Simulation summary

When the (10-10) surface of TbFe2Al (P-3m1) is calculated with DFT (r2SCAN), the work function Φ is 3.33 eV.